r²SCAN ΔSCF on r²SCAN+rVV10 geometries run on (0001) face of wurtzite-structure ZnO after hydroxylation, carrying 5.6 OH bridges per nm², C atom (in C2H3O2; bonded to 2 O and C) of reacted acetic acid (split into C2H3O2 (on Zn) and H (on O)), 0.92 nm⁻² coverage (remark: the slab has an unscreened polarization field; the slab's own field lowers the top's lines by roughly 0.2 eV against the substrate's; other products may be lower; less sure, as electrons probably drifted into a level that the hole pulls down) finished: C 1s core ionization energy (relative to the vacuum level of the surface with no adsorbate, calibrated using one experimental peak) = 291.84 eV
HSE06 run on indium gallium zinc oxide InGaZnO₄ [P2/m], indium–oxygen divacancy, ordered cations, ground-state configuration in each charge state (remark: not checked against measurements) finished: relaxation volume in charge state 0 = 4.6 Å^3
r²SCAN on r²SCAN+rVV10 geometries run on (111) face of silicon whose topmost atoms each carry a single hydrogen atom, O atom (in C5H9O2; bonded to C, and to Si of the surface; accepting an H bond from O) of reacted acetylacetone (enol) (turned into C5H9O2 (with H from the slab, on Si)), 0.87 nm⁻² coverage (remark: other products may be lower) finished: atoms-in-molecules (AIM) charge on O in the ground state = -1.38 e, Bader charge on core-ionised O, counting the hole's positive charge = -0.82 e, screening electrons gained by the adsorbate with the core hole (Bader count, which overstates charge transfer) = 0.20
PBEsol ΔSCF on r²SCAN+rVV10 geometries run on α-cristobalite SiO2(101) with 4.9 single silanols per nm², N atom (in C6H18HfN3; bonded to 2 C and Hf; one of 2 alike) of the adsorbed product of the step O-Hf(NEtMe)3* + NH3 → O-Hf(NH2)(NEtMe)2* + HNEtMe (earlier: Hf(NEtMe)4 binds at O-H and loses NEtMe as HNEtMe), coverage 0.61 per nm² (remark: its lab check passed, but had no case like this; the product may have lower forms) finished: N 1s core ionization energy (relative to the vacuum level of the surface with no adsorbate, calibrated using one experimental peak) = 403.03 eV
RPBE//rev-vdW-DF2 run on SiH₃Cl(ads) on hex. MoSi₂(101̄1) (Si-term.) (remark: the same calculation in rev-vdW-DF2 missed its lab check) finished: adsorption energy ΔE_ads (exothermic negative) = 0.15 eV, E_form (ref. SiH₄(g), HCl(g), H₂(g)) = -0.53 eV
PBE0-D3(BJ) run on gaseous WOI4 finished: center-to-ligand W-I distance = 2.666 angstrom, center-to-ligand W-O distance = 1.66 angstrom, Knizia IAO charge on the central W atom = 1.16 e, Bader charge of the central W atom = 2.04 e
a collision-limit estimate on ωB97M(2)//PBE0-D3(BJ) run on gas-phase reaction GaCl2(dmp) → GaCl2 + dmp, dmp: 3-dimethylaminopropyl (remark: not checked against measurements) finished: log10 of an upper bound on the high-pressure rate constant in s⁻¹ at 200 °C = -25.1, log10 of an upper bound on the high-pressure rate constant in s⁻¹ at 300 °C = -17.1, log10 of an upper bound on the high-pressure rate constant in s⁻¹ at 400 °C = -11.4
r²SCAN+rVV10//rev-vdW-DF2 run on Ta(CH₃OH)(CH₃O)₃N(ads) on nitrogen-terminated ε-TaN(101̄1) (remark: the same calculation in rev-vdW-DF2 missed its lab check) finished: energy of formation from Ta(s), CH₄(g), H₂O(g), NH₃(g) and H₂(g) = -3.15 eV
HSE06-D3(BJ)//r²SCAN+rVV10 run on amorphous Si3N4 with 4.3 NH2 and 4.3 NH per nm², reaction N-H* + Ru(EtCp)(dmpd) → N-Ru(EtCp)* + Hdmpd (Ru(EtCp)(dmpd) = (2,4-dimethylpentadienyl)(ethylcyclopentadienyl)ruthenium) at a full inhibitor layer of acetic acid (bound by AcOH + NH2* → C2H3O2* + NH3; 4.3 per nm²), 1.16 nm² cell (remark: not checked against measurements; its edge-sharing tetrahedra may be unusually reactive; one patch of a glass that a learned potential made; the slab has a lower form) finished: reaction energy from the separated reactants to the adsorbed products = 0.62 eV, E(separated products) − E(separated reactants) = 1.50 eV
DD-r²SCAN run on monoclinic HfO2 [P21/c], Sn on Hf's site next to a vacancy of O, on the O site with 3 Hf neighbours at a mean 2.08 Å, net spin 0 μB at charge 0 and 1 μB at charge -1 (remark: such values missed their lab check) finished: photon energy of vertical emission on electron capture at charge 0, if radiative = 0.29 eV, vertical excitation energy from the defect level to the CBM, initial charge state -1 = 2.44 eV
r²SCAN with semicore states run on a-InGaZnO (In:Ga:Zn = 2:1:2), O atom (bonded to 2 Ga and 2 Zn at 1.85 to 2.36 Å), defect-free, melt-quenched sample 3 (remark: such values missed their lab check; a learned potential made the glass) finished: ¹⁷O quadrupolar coupling constant C_Q = 2.61 MHz
PBEsol on r²SCAN+rVV10 geometries run on a shorted capacitor of polar (Pca21) Hf0.5Zr0.5O2 (111) between Ru(0001) electrodes, 6 cation planes thick, ordered alloy, hcp Ru strained to fit the film, abrupt single-domain model, polarization counted from cubic fluorite, with La in place of all the outermost cations and 1/2 O removed for each outermost cation at its top interface, polarized away from the top interface (remark: the same calculation in HSE06 missed its lab check) finished: Φn (P pointing away from the interface) = 2.18 eV, n-type Schottky barrier with polarisation pointing towards the interface = 1.69 eV, Φp (P pointing away from the interface) = 1.81 eV, hole Schottky barrier height with polarization pointing toward the interface = 2.30 eV
LDA run on Ca and V co-doped wurtzite AlN (8.33% and 4.17% of cation sites, respectively), fully relaxed Al₄₂Ca₄V₂N₄₈ supercell, one special quasi-random structure finished: vL along c at constant D = 9.85 km/s
r2SCAN run on excess Au atom in non-crystalline TaC, seeded in the largest open-volume sites and relaxed, site-averaged (remark: not checked against measurements; a learned potential made the glass; the glass settled further at some sites) finished: E_sol (ref. bulk Au) = 0.70 eV
rev-vdW-DF2 run on the reaction CHCCHCC* → CHCC* + CHC* on Al/Co-terminated CoAl(110) (remark: this method missed its lab check) finished: energy barrier for the surface reaction from the adsorbed initial state = 1.64 eV
rev-vdW-DF2 run on S at the coincidence interface of Cu(111) with two sheets of graphene, one solute in every 0.66 nm², 12:13 surface cells coincident, 16.1° twist, graphene lattice strained by -1.5% and -1.5% (remark: the same calculation in r2SCAN missed its lab check; an idealized interface, with no sites tried inside the graphene) finished: Rice-Wang strengthening energy per solute atom (positive = strengthening, negative = embrittling), solute remaining on the Cu surface = -0.57 eV